First-principles data

With PW6B95-D3(BJ)//ωB97X-D3(BJ), we obtain for the gas-phase abstraction Ni(acac)2 + Cl → Ni(CH3C(O)CHC(CH2)O)(acac) + HCl (acac: acetylacetonate) (remark: the same calculation in ωB97M-V missed its lab check on transition metals' reaction enthalpies; a ground state's spin is unsure) an enthalpy of reaction at 298 K of -42.7 kJ mol⁻¹.
With CCSD(T)//ωB97X-D3(BJ), we obtain for the gas-phase dissociative electron attachment e⁻ + BMe2(SMe) → BMe2 + SMe⁻ (remark: not checked against measurements) a thermodynamic threshold (T = 0 K) of 2.77 eV.
With ωB97M-V//ωB97X-D3(BJ), we obtain for gaseous Sn(NMe2)4 (name: tetrakis(dimethylamido)tin (TDMASn)) a root-mean-square (RMS) radius of the orbital occupied by the extra electron in the geometry-optimized anion of 2.2 Å.
Calculations on the reaction RuO4 → RuO4* (in which the surface's Si-N bond parts) at a full inhibitor layer of trichloro(propyl)silane (bound by Si(nPr)Cl3 + H* → SiC3H7Cl2* + HCl; 2.6 per nm²) on amorphous Si3N4 with 4.3×10¹⁴ cm⁻² NH2 and 4.3×10¹⁴ cm⁻² NH (supercell area of 1.16 nm²) with HSE06-D3(BJ)//r²SCAN+rVV10 (remark: not checked against measurements; from a constrained structure, not a true saddle; its edge-sharing tetrahedra may be unusually reactive; its electronic state is in doubt; one patch of a glass that a learned potential made; the slab has a lower form) yield a transition-state energy relative to the separated reactants of 3.85 eV, a transition-state energy relative to the adsorbed state of 4.25 eV and a change in transition-state energy on inhibition, inhibited minus uninhibited, most favourable site on each surface of 3.30 eV.